- Si4AsN3O2 (P1), P1 order with 54% unlike pairs: PBEsol cell volume per atom 13.5 Å3/atom
- Li$_3$ClI$_2$ (Imm2): MACE-MPA-0 (machine-learned potential) cell volume per atom 29.0 Å3/atom